First-principles data

Within HSE06 on r2SCAN+rVV10 geometries, the (100) 180° domain wall in orthorhombic Pca21 ZrO2 (with the tetragonal pattern reversed and the polar layers in register, strained across the polar axis by 0% along a and -3% along b) (remark: not checked against measurements) is found to have a calculated band gap (of a single domain, on the supercell's k-mesh) of 5.44 eV, a calculated band gap (with the walls, on the supercell's k-mesh) of 5.28 eV, a valence band edge relative to a single domain's of 0.11 eV and a conduction band edge relative to a single domain's of -0.05 eV.
Within LAK on r2SCAN geometries, an O atom (bonded to 1 Ga and 2 Zn; 3.16 Å from the defect) at an O vacancy (charge 0; the missing O was bonded to 1 Ga and 3 Zn; nearest metals Ga at 1.5 Å, Zn at 1.5 Å, Zn at 2.6 Å, Zn at 2.7 Å and Ga at 3.6 Å) in am-InGaZnO4 (remark: such values missed their lab check; a learned potential made the glass) is found to have a quadrupole coupling C_Q of ¹⁷O of 4.61 MHz.
Substitutional boron on the silicon site adjacent to an oxygen vacancy in orthorhombic Si2N2O in No. 36 (net charge +1 e) was studied in r2SCAN meta-GGA (remark: such values missed their lab check; the frozen core may make Si's shifts 10 to 20% too large), where its initial-state Si 2p binding-energy shift from the perfect crystal (one atom 2.9 Å from the defect's centre) equals 0.52 eV, its initial-state Si 2p binding-energy shift from the perfect crystal (one atom 3.0 Å from the defect's centre, the lower in value of 2 sorts there) equals 0.43 eV, its initial-state Si 2p binding-energy shift from the perfect crystal (one atom 3.0 Å from the defect's centre, the higher in value of 2 sorts there) equals 0.49 eV, its initial-state Si 2p binding-energy shift from the perfect crystal (one atom 3.1 Å from the defect's centre) equals 0.45 eV, its initial-state Si 2p binding-energy shift from the perfect crystal (one atom 3.2 Å from the defect's centre, the lower in value of 2 sorts there) equals 0.34 eV and its initial-state Si 2p binding-energy shift from the perfect crystal (one atom 3.2 Å from the defect's centre, the higher in value of 2 sorts there) equals 1.41 eV.
Within PBE0-D3(BJ), gaseous [SnBr4]2 is found to have a Sn-Br distance (centre to ligand) of 2.446 Å, an intrinsic atomic orbital charge on the central Sn of 1.02 e, a Bader charge on the central Sn of 1.76 e and a distance between the two central atoms of 5.209 Å.
rutile-structured TiO2 (pseudomorphic (111) layer on MoO2, C2/c symmetry) was studied in DD-PBE0 on r2SCAN+rVV10 geometries (remark: not checked against measurements), where its calculated band gap equals 3.36 eV.
Within r2SCAN-D4//ωB97X-D3(BJ), the gas-phase ion-pair formation e⁻ + Zr(MeCp)2Me(OMe) → Zr(MeCp)Me(OMe)⁺ + MeCp⁻ + e⁻ (remark: not checked against measurements) is found to have a thermochemical threshold energy at 0 K of 7.91 eV.
Within ωB97M-V/SMD//B3LYP-D4, the first transition state (TS1) along the pathway by which HCl breaks the V–O bond of VO(OH)2-OVO(OH)2 (a cluster representing V2O5) in water (3 further explicit waters, etchant at 1 mol/L, its parts already together, a path on which the metal first binds the new group; at this point: V-Cl forms and H transfer) is found to have a V-O Wiberg bond order (bond to the leaving group) of 0.39, an intrinsic atomic orbital charge on the central V of 1.43 e, an intrinsic atomic orbital charge on the leaving O of -0.77 e and a V-Cl Wiberg bond order (forming bond) of 0.51.
Within RPBE//rev-vdW-DF2, the reaction MoH2Cp2* → MoH2(cyclo[CCHCHCHCH])(Cp)* + H* on Si-terminated tetragonal MoSi2(112) precovered with 15.7 Si per nm² (in-plane cell area 1.65 nm²) (remark: the barrier may be far too high, as the path may not begin at the reactant's lowest pose; the surface itself rearranges; the layer rearranges into a lower form than its reference; the search may have missed a lower arrangement of the layer; the layer is metastable; the clean surface's value is doubtful; it binds differently on the clean surface) is found to have an energy of the transition state less that on the clean surface, both relative to the gas of 0.25 eV.
Within r2SCAN+rVV10, EtNH2 adsorbed on Ru(0001), with a quarter layer of O in hcp hollows (2×2) (molecularly adsorbed at 0.99 per nm²) is found to have a net Bader charge on the adsorbate of 0.17 e and a work function change on adsorption of -1.03 eV.
the aqueous oxidation of the Si-Si bond of SiH2(SiH3)-SiH3 (a cluster model of silicon) by H2O2 with F⁻ (3 further explicit waters, etchant at 1 mol/L, its parts already together, multistep oxidation) was studied in ωB97M-V/SMD//B3LYP-D4 (remark: this method missed its lab check; the change with temperature is unreliable), where its Gibbs energy barrier at 80 °C (largest rise from the reactants or any minimum reached first) equals 114.8 kJ/mol and its log10 of the Eyring rate per bond in s⁻¹ (80 °C, 1 mol/L of preassociated etchant) equals -4.1.
the aqueous conversion of [RuF3(OH)2(H2O)]²⁻ (octahedral, doublet) to [RuF3(OH)2]²⁻ (square pyramidal, quartet) (balancing H2O in the liquid state) was studied in r2SCAN-D4/SMD//B3LYP-D4 with no outer waters (remark: not checked against measurements), where its standard Gibbs energy change at 25 °C equals 16.7 kJ/mol.
Within HSE06 ΔSCF on r2SCAN+rVV10 geometries, an O atom (bonded to H and C, and to Hf of the surface; donating an H bond to O) of intact adsorbed iPrOH on bare m-HfO2(-111) surface (surface coverage 0.76 nm⁻²) (remark: its lab check passed, but had no case like this) is found to have a core-level O 1s binding energy (from the vacuum level of the adsorbate-free surface, calibrated to one measured line) of 537.69 eV and a core-level O 1s binding-energy shift (relative to the substrate's own line) of 2.20 eV.